First-principles data

| Crystal | System | Theory | Remark | Result |
|---|---|---|---|---|
| heavily silicon-doped AlSb (F-43m, 1.1×10²¹ dopant atoms/cm³ on 6.25% of the antimony sites) | periodically repeated neutral impurity, at the pure host's r2SCAN+rVV10 lattice constants, SOC not included | HSE06 on r2SCAN geometries | not checked against measurements | impurity scattering potential for holes (rms matrix element times cell volume) at q = 0.72 Å⁻¹ and 0.22 eV from the valence band edge 30 eV Å³ |
| 4H-SiC:Cd (P63mc, 1.56% of C sites, [Cd] = 7.6×10²⁰ cm⁻³) | r2SCAN cell dimensions of the dopant-free crystal, periodic neutral dopants, h site 4-fold coordinated by Si, local point group 3m, spin-orbit effects excluded | LAK on r2SCAN geometries | not checked against measurements | impurity scattering potential for holes (rms matrix element times cell volume) at q = 0.59 Å⁻¹ and 0.14 eV from the valence band edge 94 eV Å³ |
| F-43m GaSb host with carbon incorporated at 1.56% of the antimony lattice positions (2.7×10²⁰ cm⁻³) | periodically repeated neutral impurity, at the pure host's r2SCAN+rVV10 lattice constants, SOC not included | LAK on r2SCAN geometries | not checked against measurements | impurity scattering potential for holes (rms matrix element times cell volume) at q = 0.45 Å⁻¹ and 0.22 eV from the valence band edge 18 eV Å³ |
| heavily mercury-doped InP (F-43m, 1.2×10²¹ dopant atoms/cm³ on 6.25% of the indium sites) | periodically repeated neutral impurity, at the pure host's r2SCAN+rVV10 lattice constants, SOC not included | TASK on r2SCAN geometries | not checked against measurements | impurity scattering potential for holes (rms matrix element times cell volume) at q = 0.76 Å⁻¹ and 0.25 eV from the valence band edge 110 eV Å³ |
| InAlP2:Mg (P-4m2, 12.5% of Al sites, [Mg] = 1.4×10²¹ cm⁻³) | ordered alloy, periodic dopants in charge state q = 0, undoped lattice parameters from r2SCAN, w/o SOC | HSE06 on r2SCAN geometries | not checked against measurements | impurity scattering potential for holes (rms matrix element times cell volume) at q = 0.78 Å⁻¹ and 0.21 eV from the valence band edge 42 eV Å³ |
| P_Se-substituted γ-InSe (R3m) at an P fraction of 2% on the Se site, 3.4×10²⁰ cm⁻³ | bulk layered material, dopants in the neutral charge state, periodically repeated, on the site beside 3 In below the midplane of its layer (along z), pristine-host r2SCAN+rVV10 cell, 3m point symmetry, without SOC | LAK on r2SCAN+rVV10 geometries | not checked against measurements; another form is close in energy, and other methods may prefer it | impurity scattering potential for holes (rms matrix element times cell volume) at q = 0.62 Å⁻¹ and 0.27 eV from the valence band edge 240 eV Å³ |
| heavily beryllium-doped AlSb (F-43m, 1.1×10²¹ dopant atoms/cm³ on 6.25% of the aluminum sites) | periodically repeated neutral impurity, at the pure host's r2SCAN+rVV10 lattice constants, SOC not included | TASK on r2SCAN geometries | not checked against measurements | impurity scattering potential for holes (rms matrix element times cell volume) at q = 0.72 Å⁻¹ and 0.22 eV from the valence band edge 45 eV Å³ |
| F-43m GaSb host with mercury incorporated at 3.12% of the gallium lattice positions (5.5×10²⁰ cm⁻³) | periodically repeated neutral impurity, at the pure host's r2SCAN+rVV10 lattice constants, SOC not included | LAK on r2SCAN geometries | not checked against measurements | impurity scattering potential for holes (rms matrix element times cell volume) at q = 0.52 Å⁻¹ and 0.30 eV from the valence band edge 110 eV Å³ |